First-principles data

Q: What does binary-encounter-Bethe (BEB) theory on G0W0 levels//ωB97X-D3(BJ) give for gaseous RuO3 (name: ruthenium trioxide) (remark: not checked against measurements)?
A: The total ionisation cross section σ_ion for 100 eV electrons is 8.84 Å², the total ionisation cross section σ_ion for 200 eV electrons is 7.71 Å², the total ionisation cross section σ_ion for 500 eV electrons is 4.90 Å² and the total ionisation cross section σ_ion for 1000 eV electrons is 3.07 Å².

Q: What does HSE06 on r2SCAN geometries give for SiGe:V (F-43m, [V] = 1.5×10²¹ cm⁻³, 6.25% of the Ge sublattice) (long-range-ordered alloy, regularly spaced neutral dopants, constrained to the pristine r2SCAN cell, no SO coupling) (remark: not checked against measurements; its carriers are neither clearly free nor bound; the valence band edge is ill-defined)?
A: The calculated band center of the majority-spin V d states within the gap relative to E_VBM is 1.08 eV, the calculated lower edge of the majority-spin in-gap V d band relative to the VBM is 1.08 eV, the calculated upper edge of the majority-spin V d in-gap level relative to the VBM is 1.08 eV, the occupation of the V d level in the gap, majority spin is 0.0 % and the V character of the majority spin in-gap V d level is 44 %.

Q: What does HISS + one-dimensional multiphonon theory with HSE06 coupling give for Mg on Si's site next to interstitial Li in alpha-quartz SiO2 (P3221) (net spin 2 μB at charge +1 and 1 μB at charge 0) (remark: the spin is unsure; from an extrapolated curve; such values missed their lab check badly, and real capture can be far faster)?
A: The direct nonradiative multiphonon hole capture cross section at room temperature, initial charge state 0 is 5.4e-15 cm².

Q: What does transition-state theory on ωB97M(2)//PBE0-D3(BJ) give for the gas-phase reaction SnCp2 + H2O → SnCp(OH) + CpH (remark: not checked against measurements; the barrier from the reactants' complex may be much higher)?
A: The log10(k_obs/s⁻¹) under pseudo-first-order conditions, 100 Pa co-reactant, 200 °C is -4.2, the log10(k_obs/s⁻¹) under pseudo-first-order conditions, 100 Pa co-reactant, 300 °C is -3.1 and the log10(k_obs/s⁻¹) under pseudo-first-order conditions, 100 Pa co-reactant, 400 °C is -2.4.